hexagonal TaCoRu (No. 194) was studied in RPA@r2SCAN, where its E_f equals -0.23 eV atom⁻¹.
Within RPA@PBEsol, hexagonal Co3Pt (No. 187) (remark: doubtful: it includes the strain energy of another functional's geometry) is found to have an E_f of 0.00 eV atom⁻¹.
Within SevenNet-0 (machine-learned potential), tetragonal Rb5CuO2Te (No. 123) is found to have an E_f of -1.08 eV atom⁻¹.
monoclinic RhNi2Pt2 (No. 12) was studied in SCAN+rVV10 (remark: doubtful: it includes the strain energy of another functional's geometry), where its E_f equals -0.10 eV atom⁻¹.
Within GGA-PBEsol, PtIr4Al5 (P4/m) is found to have an E_f of -0.90 eV atom⁻¹.
When AuAl (β) is measured, the formation enthalpy is -77.4 kJ/mol. Within r2SCAN+SOC, monoclinic AuAl (No. 11) is found to have an E_f of -0.44 eV atom⁻¹.
cubic YAuZn4 (No. 216) was studied in LDA, where its E_f equals -0.33 eV atom⁻¹.
Within r2SCAN+rVV10, monoclinic SbSe2 (No. 12) (starting from the C2 structure) (remark: doubtful: it includes the strain energy of another functional's geometry) is found to have an E_f of -0.24 eV atom⁻¹.
VMo2Si2C5 (P3m1) was studied in LDA, where its E_f equals 0.25 eV atom⁻¹.
tetragonal Sn3Pb3Se5Te (No. 99) was studied in HSE (remark: doubtful: it includes the strain energy of another functional's geometry), where its E_f equals -0.46 eV atom⁻¹.
monoclinic Ag2ZnSnS3Te (No. 8) was studied in WC (remark: doubtful: it includes the strain energy of another functional's geometry), where its E_f equals -0.30 eV atom⁻¹.
orthorhombic TaRuCoAl (No. 47) was studied in r²SCAN, where its E_f equals -0.51 eV atom⁻¹.
Within HSE, trigonal LaPtSbO6 (No. 149) (remark: doubtful: it includes the strain energy of another functional's geometry) is found to have an E_f of -1.88 eV atom⁻¹.
Within r²SCAN, trigonal Sc4TiMnCu6 (No. 164) is found to have an E_f of -0.16 eV atom⁻¹.
Within HSE, Cd4HgSe5 (I-4) is found to have an E_f of -0.66 eV atom⁻¹.
Within SCAN+rVV10, SrFeSn3 (I4mm) (remark: doubtful: it includes the strain energy of another functional's geometry) is found to have an E_f of -0.28 eV atom⁻¹.